{"compound": "CdZn₂STe₂", "space_group": "Cm, monoclinic", "method": "DFT (r2SCAN)", "CBM effective mass [m₀]": 0.13}
{"compound": "beta-Si3N4", "space_group": "P63/m", "system": "+2.4% uniaxial strain along [1-100]", "method": "GFN1-xTB (tight binding)", "CBM effective mass [m₀]": 1.26, "experimental value": "Si3N4 (amorphous): electron mass 0.5 m_e (film, approximate value)"}
{"compound": "Sn₃PO₄F₃", "space_group": "R3, rhombohedral", "system": "(0001)-plane biaxial strain: +1%", "method": "DFT (LDA)", "remark": "doubtful", "CBM effective mass [m₀]": 0.91}
{"compound": "TaNbO₅", "space_group": "Pm, monoclinic", "system": "(001)-plane biaxial strain: -2%", "method": "DFT-PBEsol", "remark": "doubtful", "CBM effective mass [m₀]": 0.72}